Calculated properties

Q: What does PBEsol give for tetragonal Ti2La3N3O4 (space group I-4m2, tetragonal) (-4.5% biaxial strain parallel to (001), zero out-of-plane strain)?
A: The hole mass (harmonic mean over directions) is 0.604 m_e, the energy relative to the unstrained cell is 82.52 meV/atom and the mean in-plane stress, positive in tension is -24.76 GPa.

Task: estimate the PET-OMAD-S (machine-learned potential) result for Be3Al (space group P-6m2) (remark: doubtful: it relaxed to a cell whose proportions differ from the given one's by over 8%).
Answer: volume 10.5 Å³ per atom